We ran CCSD(T)//PBE0-D3(BJ) on the gas-phase reaction GeMe3Br → GeMe3 + Br and found that its bond strength as the dissociation enthalpy at T = 298 K is 378.1 kJ mol⁻¹. We ran r2SCAN-D4//PBE0-D3(BJ) on the gas-phase reaction MoO2(iPr-amd)2 → MoO(iPr-amd)2 + O (iPr-amd: N,N'-diisopropylacetamidinato) (remark: not checked against measurements; the functionals disagree widely) and found that its bond strength as the dissociation enthalpy at T = 298 K is 572.7 kJ mol⁻¹. We ran ωB97M(2)//PBE0-D3(BJ) on the gas-phase reaction GeF4(PMe3) → GeF4 + PMe3 (remark: not checked against measurements) and found that its bond strength as the dissociation enthalpy at T = 298 K is 72.4 kJ mol⁻¹. We ran r2SCAN-D4//PBE0-D3(BJ) on the gas-phase reaction AlF3(NCMe) → AlF3 + MeCN (NCMe: acetonitrile) (remark: this method missed its lab check) and found that its bond strength as the dissociation enthalpy at T = 298 K is 135.4 kJ mol⁻¹. We ran r2SCAN-D4//PBE0-D3(BJ) on the gas-phase reaction Ga(tfac)3 → Ga(tfac)2 + tfac (tfac: trifluoroacetylacetonato) (remark: not checked against measurements) and found that its bond strength as the dissociation enthalpy at T = 298 K is 375.1 kJ mol⁻¹. When the gas-phase reaction BCpMe2 → BCpMe + Me is calculated with PBE0-D3(BJ) (remark: not checked against measurements), the bond strength as the dissociation enthalpy at T = 298 K is 377.7 kJ mol⁻¹ and the entropy of reaction, ΔS_rxn (T = 298 K, P = 1 bar) is 153 J/(mol K). We ran ωB97M(2)//PBE0-D3(BJ) on the gas-phase reaction WF(OH)5 → W(OH)5 + F and found that its bond strength as the dissociation enthalpy at T = 298 K is 432.9 kJ mol⁻¹. We ran ωB97M-V//PBE0-D3(BJ) on the gas-phase reaction SnCl2(OH2) → SnCl2 + H2O (remark: not checked against measurements) and found that its bond strength as the dissociation enthalpy at T = 298 K is 65.6 kJ mol⁻¹, its free energy change ΔG for the reaction at 298 K, 1 bar is 26 kJ mol⁻¹, its free energy change ΔG for the reaction at 500 K, 1 bar is -1 kJ mol⁻¹ and its free energy change ΔG for the reaction at 700 K, 1 bar is -27 kJ mol⁻¹. When the gas-phase reaction Sn(NH2)3(NMe2) → Sn(NH2)2(NMe2) + NH2 is calculated with ωB97M(2)//PBE0-D3(BJ) (remark: not checked against measurements), the bond strength as the dissociation enthalpy at T = 298 K is 308.0 kJ mol⁻¹. When the gas-phase reaction YCp2(OH) → YCp2 + OH is calculated with ωB97M(2)//PBE0-D3(BJ) (remark: not checked against measurements), the bond strength as the dissociation enthalpy at T = 298 K is 525.5 kJ mol⁻¹. When the gas-phase reaction WO2(NEtMe)2 → WO2(NEtMe) + NEtMe is calculated with ωB97M(2)//PBE0-D3(BJ) (remark: not checked against measurements), the bond strength as the dissociation enthalpy at T = 298 K is 372.8 kJ mol⁻¹. When the gas-phase reaction Hf(MeCp)(NEt2)3 → Hf(MeCp)(NEt2)2 + NEt2 is calculated with ωB97M-V//PBE0-D3(BJ) (remark: not checked against measurements), the bond strength as the dissociation enthalpy at T = 298 K is 374.6 kJ mol⁻¹, the free energy change ΔG for the reaction at 298 K, 1 bar is 306 kJ mol⁻¹, the free energy change ΔG for the reaction at 500 K, 1 bar is 261 kJ mol⁻¹ and the free energy change ΔG for the reaction at 700 K, 1 bar is 217 kJ mol⁻¹. We ran ωB97M(2)//PBE0-D3(BJ) on the gas-phase reaction ZrCl3(hmds) → ZrCl3 + hmds (hmds: bis(trimethylsilyl)amido) (remark: not checked against measurements) and found that its bond strength as the dissociation enthalpy at T = 298 K is 458.6 kJ mol⁻¹. When the gas-phase reaction Mg(acnac)2 → Mg(acnac) + acnac (acnac: 4-methylamino-3-penten-2-onato) is calculated with r2SCAN-D4//PBE0-D3(BJ) (remark: not checked against measurements), the bond strength as the dissociation enthalpy at T = 298 K is 474.6 kJ mol⁻¹. When the gas-phase reaction Ir(C5Me5)(cod) → Ir(C5Me5) + cod (cod: 1,5-cyclooctadiene) is calculated with r2SCAN-D4//PBE0-D3(BJ) (remark: not checked against measurements), the bond strength as the dissociation enthalpy at T = 298 K is 481.3 kJ mol⁻¹. We ran r2SCAN-D4//PBE0-D3(BJ) on the gas-phase reaction ZnCl2(NCMe) → ZnCl2 + MeCN (NCMe: acetonitrile) (remark: not checked against measurements) and found that its bond strength as the dissociation enthalpy at T = 298 K is 60.7 kJ mol⁻¹.